MACE-MPA-0+D3(BJ) (machine-learned potential) predicts that Ag2ZnTiS3Te in Cm, No. 8 has an enthalpy of formation of -0.57 eV per atom. HSE06 hybrid DFT gives Al4BSb5 in R3m, No. 160 an enthalpy of formation of -0.04 eV per atom. PET-OMAD-S (machine-learned potential) gives Pb3S2Te in P-3m1 an enthalpy of formation of -0.48 eV per atom. rev-vdW-DF2 predicts that WCo2 in Immm has an enthalpy of formation of 0.02 eV per atom. DFT (PBEsol) predicts that Au3SbSe4 in P-43m, No. 215 has an enthalpy of formation of 0.10 eV per atom. HSE06 hybrid DFT predicts that CdGeTeO6 in P312, No. 149 (remark: doubtful: it includes the strain energy of another functional's geometry) has an enthalpy of formation of -1.31 eV per atom. DFT (PBEsol) gives Cs2Sn2Br4ClI in Amm2, No. 38 an enthalpy of formation of -1.35 eV per atom. DFT (PBEsol) predicts that Sc2InAlN4 in Pm, No. 6 has an enthalpy of formation of -1.20 eV per atom. r²SCAN+D3(BJ) predicts that Ag4SiGeSe6 in Cm, No. 8 (remark: doubtful: it includes the strain energy of another functional's geometry) has an enthalpy of formation of -0.23 eV per atom. r2SCAN meta-GGA predicts that HfV2N in P4/nmm, No. 129 has an enthalpy of formation of -0.97 eV per atom. BLYP gives CoAu5 in Cmmm (remark: not the ground state; doubtful: it includes the strain energy of another functional's geometry) an enthalpy of formation of 0.19 eV per atom. LAK gives CaZn5As4 in P-3m1 (remark: doubtful: it includes the strain energy of another functional's geometry) an enthalpy of formation of -0.41 eV per atom.